DFT results

[HSE06] sinoite (N2OSi2), titanium incorporated on the silicon sublattice, charge -2, spin 1, about C1 symmetry, nucleus: Ti with 1 O at 1.91 Å and 3 N at 2.05 to 2.08 Å, part of the defect and with the most spin (remark: transition-metal guests' couplings missed their lab check; this charge is never the stable one; the ground state is unsure; much of the isotropic part may be the PAW potential's error; the orbital term is left out, and may be large): ⁴⁷Ti Fermi contact term a_iso = 32.8 MHz
[PBEsol on r²SCAN geometries] one Al interstitial in porous carbon-doped oxide (SiCOH) with a methyl-to-Si ratio of 2/3, averaged over the lowest-energy site in each cell (remark: not checked against measurements; the glass is a bond-switching model): (+2/+1) CTL above the VBM = 0.12 eV, (+1/0) CTL above the VBM = 4.18 eV